| Compound | Symmetry | Case | Functional | DOS near EF (about ±0.4 eV) [states/eV per atom] |
|---|---|---|---|---|
| PdCuAl2 | Fm-3m | Ni substituting for Pd, 1 in 8 | r²SCAN+rVV10 | 0.196 |